crystal & space group & method & remark & result \\
\hline
Ni₃MnMg₂ & P6₃/mmc & DFT-r2SCAN & metallic, and in good metals electrons carry most of the heat & ratio of bulk to shear moduli (K/G) 1.90; compressional wave velocity 5.92 km/s; vt 3.29 km/s; average sound velocity 3.66 km/s; Debye temperature TD 458 K; amorphous limit of the lattice thermal conductivity 1.2 W/(m K) \\
Sr₂CuO₅C & I4/m & DFT-HSE06 & - & calculated direct gap Eg^dir 3.40 eV \\
LaTl₂CsCl₆ & R3 & r²SCAN+rVV10 & - & shortest La–Cl distance 2.78 Å; shortest Tl–Cl distance 3.12 Å; shortest Cs–Cl distance 3.34 Å \\
Nb6MoIn & Pm-3 & DFT-r2SCAN & metallic, and in good metals electrons carry most of the heat & Wiedemann–Franz estimate of κe at T = 300 K 13 W/(m K); ratio of bulk to shear moduli (K/G) 2.73; compressional wave velocity 5.54 km/s; vt 2.75 km/s; average sound velocity 3.08 km/s; Debye temperature TD 350 K; amorphous limit of the lattice thermal conductivity 0.89 W/(m K) \\
Nb₁₀LiO₁₈ & P2₁/c & DFT-r2SCAN & - & compression modulus 171 GPa \\
SnGaCa₂ & P2₁/m & DFT-r2SCAN & - & volume per atom 28.3 Å³ per atom \\
Ir₄Sr₂Ge₃Sb & P4̄m2 & DFT-r2SCAN & - & spectral extent of optical hyperbolicity 0.00 eV; absorptive part ε2 of the interband dielectric function averaged from 800 to 2500 nm 34 \\
ZnPd₃La₂Ge₄ & P4̄m2 & DFT-r2SCAN & - & mean Bader atomic volume of lanthanum 21.8 Å3; mean Bader atomic volume of palladium 20.4 Å3; mean Bader atomic volume of zinc 15.4 Å3; mean Bader atomic volume of germanium 18.7 Å3 \\